First-principles data

FeCo<sub>2</sub>Ni<sub>2</sub> in Cm by EAM (force field) => V/N 11.1 Å³/atom